First-principles data

At the DFT-r2SCAN level, the Ba3Al12S20(100) surface (P21, No. 4) shows a surface energy of 0.61 J/m2.
According to DFT-r2SCAN, a dilute Cu dopant in Re2Si3 (I4/mmm, No. 139) has a Cu solution energy E_sol of 0.15 eV, a copper solution energy E_sol at saturation of 0.15 eV, a Cu solute misfit volume ΔV of -0.5 Å³ and a solution enthalpy difference (at saturation minus from the element) of 0.00 eV.
At the DFT-HSE06 level, LaNdCu2O2Se2 (Pmma) shows a V/N of 18.0 Å^3/atom.
According to DFT-r2SCAN, CoRuAl2 (Fm-3m, No. 225) has a magnetic moment per atom of 0.00 μB/atom.
At the r2SCAN+U level, ordered Ba0.5Sr1.5FeTiO6 (P4/mmm, No. 123) shows a bulk modulus of 171 GPa.
According to DD-r2SCANH with spin-orbit coupling, Lu2Be2SiO7 (P-421m) has an offset of the lowest direct gap above the band gap computed with DD-r²SCANH of 0.00 eV.
At the DFT-r2SCAN level, the NaLiBaGeO4(100) surface (I-4, No. 82) shows a r2SCAN E_ads(H2, molecular) of -0.12 eV.
At the r2SCAN+rVV10 level, the ordered Mg0.25Hg0.5Cd0.25Se(001) surface (I-42m, No. 121) shows a surface energy of 0.28 J/m2.
At the G0W0 with spin-orbit coupling level, In(HF)(HF2)F2 (P-1, No. 2) shows a theoretical energy gap of 9.83 eV.
According to r2SCAN+rVV10, CuIn2Al2F15 (P21/c, No. 14) has a V/N of 11.9 Å^3/atom.
At the DFT-r2SCAN level, the In2Bi(11-20) surface (P63/mmc, No. 194) shows a r2SCAN E_ads(CO2, molecular) of -0.09 eV.
According to DFT-r2SCAN, the InAs3O9(011) surface (P-1, No. 2) (remark: perhaps lowered by a distortion) has a surface energy of 0.62 J/m2.
According to derived from HSE06, and from the study of a defect (r2SCAN, against HSE06's band edges, with one trapped carrier's self-interaction removed), Cd on the Ag site in NaAgCl2 (R-3m, No. 166) has an ionised-donor formation energy ΔE_f at the CB minimum of 2.73 eV.
At the r2SCAN+rVV10 level, the NaNdS2(0001) surface (R-3m, No. 166) shows a surface energy of 0.61 J/m2.
According to band alignment (HSE06, as a correction to r2SCAN+rVV10), the (100) surface of GaCl3 (P21/c) (remark: about 0.5 eV more on a face of like energy) has an E_v(GaAs) − E_v (HSE06, lowest-energy facet) of 3.24 eV.
At the HSE06+D3 level, NiSnGe2As4 (I-42m, No. 121) shows a V/N of 22.2 Å^3/atom.
At the the study of a molecule's splitting in DFT (r2SCAN, on a path from the gas that only a learned potential relaxed) level, the (100) surface of NaY2Rh2O7 (Cmc21) (remark: on (100)) shows an activation barrier E_a for dissociative adsorption of H2O(g) calculated with the r2SCAN functional of 0.00 eV.
At the DFT-r2SCAN level, the NbOsSi(111) surface (Pnma, No. 62) shows a WF of 4.50 eV.
At the DFT-r2SCAN level, the LiLa4Cu3O4Se4(113) surface (P-42m, No. 111) shows a surface energy of 0.75 J/m2.
According to DFT-r2SCAN, YNi3P3 (I4/mmm) has a magnetic moment per atom of 0.00 μB/atom.
According to DFT-HSE06, Rh2O3 (Ia-3, No. 206) has a theoretical minimum direct energy gap of 2.02 eV. In the lab, Rh2O3 (III, Pbca) shows a band gap of 1.2 eV.
At the DFT-r2SCAN level, Y2Zr2O7 pyrochlore shows a ρ of 5.43 g cm⁻³, a decomposition energy (negative if stable) of 54 meV per atom and a cohesion energy of 7.36 eV per atom.
At the DFT-PBEsol level, LaHf2N3 (Immm) shows a theoretical energy gap of 0.00 eV.
At the DFT-r2SCAN level, the Hf3Au2N2(001) surface (Pmmn, No. 59) shows a r2SCAN E_ads(H2O, molecular) of -0.37 eV.